Simulation summary

[HSE] P42/nmc-phase HfO2 whose cation sites are 3.12% Ba and whose O sites are 1.56% vacant, the vacancies compensating the dopant, relaxed lattice parameters and positions (zero stress), one Hf31BaO63 SQS, no configurational averaging (remark: not checked against measurements; the tetragonal cell is distorted, and is tetragonal only on average): pseudocubic lattice parameter, shortest axis = 5.104 Å, intermediate pseudocubic lattice parameter = 5.115 Å, longest pseudocubic lattice parameter = 5.140 Å
[r2SCAN+rVV10] isolated slab with 3 metal-atom layers built from bulk ferroelectric Pca21 ZrO2 in the (001) orientation, polar c axis, bare surfaces, positive and negative faces defined by the polarization before relaxation (remark: not checked against measurements; the film left that phase as it relaxed, and what it became depends on the search): ⟨M–O⟩ bond length of 2-coordinated O at the positive polar (P⁺) termination = 2.03 Å, mean Bader charge of 2-coordinate oxygen at the positively polarised face = -1.28 e, ⟨M–O⟩ bond length of 3-coordinated O at the positive polar (P⁺) termination = 2.11 Å, mean Bader charge of 3-coordinate oxygen at the positively polarised face = -1.33 e
[harmonic transition-state theory on RPBE//rev-vdW-DF2] O2* → 2 O* on C2H5-precovered Ru(10-15) (5.9 C2H5/nm²), 1.35 nm² surface supercell (remark: the layer rearranges into a lower form than its reference; the layer has a lower arrangement that the search missed; the layer rearranges into a higher form than its reference, and a lower one may exist; the search may have missed a lower arrangement of the layer): log₁₀(k_−1/s⁻¹), reverse step, per site with θ = 1 for each reacting adsorbate, T = 300 °C = -19.4
[r²SCAN] baddeleyite-type hafnium oxide, interstitial N paired with a Sn dopant on a Hf site (N_{i}–Sn_{Hf}), charge +3, atom: O with 1 N at 1.43 Å and 3 Hf at 2.31 to 2.36 Å, 1.4 Å from the defect: ground-state partial charge on oxygen from Bader analysis = -0.88 e, Δq_Bader(O) relative to the pristine bulk = 0.47 e
[r²SCAN] interstitial O in non-crystalline InGaZnO4, charge 0, as a peroxide ion, with O bonded to Ga at 2.00 Å, Zn at 2.28 Å, and O bonded to Ga at 1.93 Å, Zn at 2.14 Å, In at 2.43 Å (remark: a learned potential made the glass): d_O–O = 1.498 Å, largest harmonic vibrational wavenumber with only the defect atoms free to move = 862 1/cm, average Bader charge of those O atoms = -0.74 e
[harmonic transition-state theory on RPBE//rev-vdW-DF2] reaction SiH3Cl* → SiH3* + Cl* on Si-terminated NiSi2(111) precovered with 3.3 (EtCp) per nm², 1.54 nm² surface supercell (remark: the layer has a lower arrangement that the search missed; the barrier may be too high, as the path starts above the reactants' lowest state; the surface itself rearranges; the search may have missed a lower arrangement of the layer; the reactant is unbound in this method, so this means little): 200 °C forward rate constant, log10(k/s⁻¹) = -8.3, 300 °C forward rate constant, log10(k/s⁻¹) = -4.9, 400 °C forward rate constant, log10(k/s⁻¹) = -2.4
[r2SCAN on r2SCAN+rVV10 geometries] bare (110) face of RuAl, surface Ru atom (bonded to 6 Al and 4 Ru, and to N of the adsorbate; 0.2 Å above the adsorbate-free surface's top heavy atom) beside intact adsorbed N2, surface coverage 1.00 nm⁻²: initial-state Bader charge of Ru (no core hole) = -1.45 e, q_Bader(Ru) with the core hole (hole charge included) = -1.34 e
[r²SCAN] MoSi2 [I4/mmm], free-standing 0.68 nm thick (110) film, 3 atomic layers, with 5.6 F atoms/nm² adsorbed in an ordered layer on the top face (remark: this method missed its lab check on elements' work functions): mean work function φ (upper and lower surfaces) = 4.87 eV
[harmonic transition-state theory on r2SCAN+rVV10//rev-vdW-DF2] reaction Mo(CH3NCH2)(N(CH3)2)3* → Mo(N(CH3)2)3* + CH3NCH2* on Mo(111) (remark: the same calculation in rev-vdW-DF2 missed its lab check on barriers): 200 °C forward rate constant, log10(k/s⁻¹) = 12.1, 300 °C forward rate constant, log10(k/s⁻¹) = 12.3, 400 °C forward rate constant, log10(k/s⁻¹) = 12.4, log₁₀(k_−1/s⁻¹), reverse step, per site with θ = 1 for each reacting adsorbate, T = 300 °C = -9.7
[r²SCAN] N on O's site in amorphous In-Ga-Zn oxide (In:Ga:Zn = 10:1:1), at an O site originally bonded to In at 2.08 Å, Zn at 2.09 Å, In at 2.11 Å, In at 2.52 Å (remark: a learned potential made the glass; not checked against measurements, and a related check on crystals missed; a single hole may be bound too weakly; one site in one model; may include the glass's own relaxation): trap depth E_c − E_t (+/0) = 0.05 eV, trap depth E_c − E_t (0/-) = 0.36 eV, trap level E_t − E_v (+/0) = 0.83 eV, trap level E_t − E_v (0/-) = 0.53 eV
[DLPNO-CCSD(T)/CBS//B3LYP-D4 plus ωB97M-V/SMD solvation] cleavage of the Si–N bond of the silicon nitride cluster model SiH(OH)2-NHSiH3 by HF in aqueous solution, microsolvated by 3 extra waters, 1 mol/L etchant, associative route (remark: this method missed its lab check): Gibbs energy change ΔG for forming the prereaction complex from the separated reactants at 25 °C = 25.3 kJ mol⁻¹, Gibbs free energy of the first transition state (Si-F bond formation) relative to the separated reactants at 25 °C = 55.9 kJ mol⁻¹, ΔG of the adduct intermediate with respect to the separate reactants at 25 °C = -15.0 kJ mol⁻¹, ΔG(isolated reactants → transition state 2) for cleavage of the Si–N bond at 25 °C = -12.1 kJ mol⁻¹, Gibbs energy ΔG of the post-reactive complex relative to the reactants at infinite separation (25 °C) = -37.5 kJ mol⁻¹
[PBEsol + Landauer transport] Σ55 (756)[11-2] symmetric tilt grain boundary in fcc Ir (remark: the same calculation in r2SCAN missed its lab check): areal resistance = 0.454 fΩ m², 1 − T̄ (T̄ = mean electron transmission probability) = 46.7 %, Landauer conductance per unit area = 1.030 ×10¹⁵ S/m²
[r2SCAN-D4//ωB97X-D3(BJ)] gas-phase DEA channel Ru(CO)4(NH3) + e⁻ → Ru(CO)4⁻ + NH3 (remark: not checked against measurements): thermochemical threshold at 0 K = -1.16 eV
[r2SCAN+rVV10] HfO2 in the monoclinic P21/c structure with 4.69% O-site vacancies, uncompensated, σ = 0, Hf32O61 supercell: Z*(Hf), mean = 5.02 e, Z*(O), mean = -2.63 e
[scalar-relativistic r2SCAN] isolated system of one neutral phosphorus atom and one neutral copper atom, lowest-energy state found, with respect to the isolated atoms (remark: not checked against measurements): interaction energy at a separation of 1.8 Å = -1.819 eV, interaction energy at a separation of 2 Å = -2.536 eV
[r2SCAN+rVV10] Cu 2-atom cluster on dimerized Si(100)-(2×1) carrying a single F on every dimer atom, minimum-energy geometry found, adsorbate–surface reaction allowed (remark: this method missed its lab check; an atom lies within the surface; it reacts with the surface, and a lower structure may well be missing): formation energy per atom with respect to bulk metal = 1.41 eV, E_b = (E_slab + n E_atom − E_cluster/slab)/n = 2.73 eV
[HSE] gallium nitride, nitrogen–gallium divacancy (V_{N}–V_{Ga}), charge +3, spin 3/2, about Cs symmetry, nucleus: Ga with 4 N at 1.93 to 1.95 Å, 1.94 Å from the atom with the most spin, mean of 2 alike (remark: a state with opposed spins is lower; the ground state is unsure): ⁶⁹Ga nuclear quadrupole coupling eQV_zz/h = 12.8 MHz, asymmetry parameter η = 0.23, spin-up minus spin-down electron count in the atom's Voronoi cell = -0.005 electrons, N_s↑ − N_s↓ in the atom's PAW sphere = -0.006 electrons, PAW-sphere p spin population of the atom = -0.011 electrons, atomic d spin population ρ_d (PAW sphere) = 0.009 electrons
[HSE06 (relaxed in HSE06)] amorphous indium zinc oxide (In:Zn = 1:5 in atomic ratio) with interstitial hydrogen, structure 6, 150 atoms per cell, E_F = E_C, μ = ½E(H2) (remark: a learned potential made the glass; the activation energy is too high, to judge by measurements; the highest saddle's energy is only estimated): formation energy of the most stable site plus percolation barrier for migration, charge +1 = 0.02 eV
[r2SCAN+rVV10] clean W(110) surface, reaction HfCp(NMe2)3 → C11H22HfN3* + H* (by C-H scission; HfCp(NMe2)3 = (cyclopentadienyl)tris(dimethylamido)hafnium) at a full inhibitor layer of pyridine (bound by pyridine → C5H4N* + ½ H2; 4.7 per nm²), 1.48 nm² surface unit cell: length of the reacting C–H bond in the transition-state structure = 1.77 Å, length of the reacting H–W bond in the transition-state structure = 1.98 Å, length of the reacting C–W bond in the transition-state structure = 3.24 Å
[B2GP-PLYP-D3(BJ)//ωB97X-D3(BJ)] reaction TaHCl(g) + e⁻ → TaCl⁻(g) + H(g) (remark: not checked against measurements; includes a large, rough spin-orbit shift; a ground state's spin is unsure): thermochemical threshold at 0 K = 1.67 eV
[GGA-PBEsol] tetragonal (P42/nmc) HfO2 with Lu on 18.8% of the cation sites and compensating vacancies on 4.69% of the O sites, stress-free, one quasi-random Hf26Lu6O61 cell (remark: the same calculation in r2SCAN+rVV10 missed its lab check; the polar phase is strongly distorted; a more distorted form of the stress-free polar phase is lower; the tetragonal cell is distorted, and is tetragonal only on average; nearer to cubic than to tetragonal): ΔE vs. Pca2_1 = -31.9 meV per formula unit
[LAK on r2SCAN geometries] amorphous In-Ga-Zn-O (In:Ga:Zn = 2:2:1), O atom (bonded to 4 In at 2.05 to 2.33 Å), quenched structure 6, no defects (remark: such values missed their lab check; a learned potential made the glass): electric quadrupole coupling constant C_Q of the O-17 nucleus = 2.10 MHz
[r2SCAN+rVV10] a-SiO2 with a surface OH coverage of 4.1 per nm², reaction O-H* + MoF6 → O-MoF5* + HF at a full inhibitor layer of bis(dimethylamino)dimethylsilane (bound by SiMe2(NMe2)2 + H* → SiC4H12N* + C2H7N; 2.1 per nm²), 1.45 nm² surface unit cell (remark: one patch of a glass that a learned potential made; the slab has a lower form): length of the reacting H–F bond in the transition-state structure = 1.06 Å, length of the reacting Mo–O bond in the transition-state structure = 2.11 Å, length of the reacting O–H bond in the transition-state structure = 1.31 Å, length of the reacting Mo–F bond in the transition-state structure = 2.23 Å
[r²SCAN] rs-AlN with 50 cation% Lu, relaxed lattice parameters and positions (zero stress), one Al24Lu24N48 SQS, no configurational averaging (remark: the same calculation in r2SCAN+rVV10 missed its lab check): total energy relative to the wurtzite structure = 195.7 meV per formula unit
[HSE06+rVV10 on r2SCAN+rVV10 geometries] lone Mo atom on free-standing graphene with a single C vacancy, strained by +4% biaxially (remark: the same calculation in r2SCAN+rVV10 missed its lab check): adsorption energy at the most stable site, relative to the isolated atom (positive = bound) = 8.17 eV, relative energy of the permeation transition state (reference: isolated atom) = -5.60 eV, relative energy of the deepest site (zero: adatom on pristine sheet) = -7.74 eV, energy relative to an adatom on the pristine sheet at the transition state for passing through = -5.17 eV
[HISS] an O vacancy near the interface of amorphous Al2O3 on amorphous InGa3Zn2O8, 6.7 Å into the amorphous InGa3Zn2O8 from interface 2, total charge +1, reaction: H in the O vacancy → the vacancy + H on a nearby anion (remark: one path at one site in one model; the products have a lower arrangement; not checked against measurements): energy of reaction (final minus initial state) = -0.19 eV
[ωB97M-V//ωB97X-D3(BJ)] the gas-phase dissociative ionization e⁻ + CoMe2 → CoMe + CH3⁺ + 2 e⁻ (remark: not checked against measurements): thermochemical threshold at 0 K = 11.83 eV
[ωB97X-D3(BJ)] reactant complex (RC) of the oxidative addition RhCl(CO)2(g) + Si2H6(g) → Rh(SiH3)2Cl(CO)2(g), spin multiplicity 1: entropy difference ΔS vs. free reactants (298 K, 1 bar) = -157.8 J/(mol K), r_Rh–H (extra reactant–reactant bond) = 1.70 Å, order of the additional rhodium-hydrogen bond between the two reacting species from Mayer analysis = 0.40, Hirshfeld group charge Q of the atoms originating from the first reactant = -0.02 e
[r2SCAN+rVV10] Mg/Mo co-substituted wurtzite GaN with cation-site fractions of 25% Mg and 8.33% Mo, relaxed lattice parameters and positions (zero stress), one Ga32Mg12Mo4N48 SQS, no configurational averaging (remark: the gap is narrow, which makes responses unsure): (Z*_11 + Z*_22)/2 of Ga, mean, with axis 3 along c = 2.72 e, mean Born effective charge of gallium parallel to the c axis = 2.84 e, (Z*_11 + Z*_22)/2 of Mo, mean, with axis 3 along c = 3.39 e, mean Born effective charge of molybdenum parallel to the c axis = 4.09 e, (Z*_11 + Z*_22)/2 of Mg, mean, with axis 3 along c = 1.93 e, mean Born effective charge of magnesium parallel to the c axis = 2.06 e
[RPBE] 2-atom Mg cluster on the Cu(111) surface, minimum-energy configuration found, non-reacted with the surface (remark: the same calculation in r2SCAN+rVV10 missed its lab check): −E_form per atom of the adsorbed cluster, relative to isolated adatoms (positive = stable) = -0.05 eV, single-atom removal energy, referenced to an isolated adatom on the surface = -0.10 eV, formation energy per atom with respect to bulk metal = 0.04 eV, E_b = (E_slab + n E_atom − E_cluster/slab)/n = 1.30 eV
[ωB97M-V//ωB97X-D3(BJ)] gaseous RuCl2(CO)2, name: dicarbonyldichlororuthenium: Ru 4d weight in the excess-electron MO of the relaxed anion = 58 %, Cl 3p weight in the excess-electron MO of the relaxed anion = 30 %, O 2p weight in the excess-electron MO of the relaxed anion = 6 %, C 2p weight in the excess-electron MO of the relaxed anion = 4 %, RMS radius of the excess-electron orbital in the relaxed anion = 1.8 Å
[ωB97M-V/SMD//B3LYP-D4] aqueous cleavage of the Sn-O bond of Sn(OH)3-OGa(OH)2(H2O) (a cluster model of an oxide of In, Ga, Zn or Sn, such as IGZO or ITO) by acid hydrolysis with H3O⁺, hydrolytic pathway, 1 M etchant, 3 added explicit waters (remark: this method missed its lab check; the metal has fewer neighbors than in many solids, so may react far more easily than its film; the metal may hold too few waters; ωB97M-V's barriers on metals are below measured ones; forms with a further bridge, which can be much lower, were left out): gas-phase electronic contribution to the activation free energy at 25 °C = 54.5 kJ mol⁻¹, continuum solvation correction ΔΔG_solv to the free-energy barrier at 25 °C = -5.4 kJ mol⁻¹, zero-point energy contribution to the Gibbs free energy of activation at 25 °C = -5.3 kJ mol⁻¹, thermal correction to ΔH‡ at 25 °C (ZPE not included) = -1.1 kJ mol⁻¹, entropic component of the activation free energy (−TΔS, 25 °C) = 0.9 kJ mol⁻¹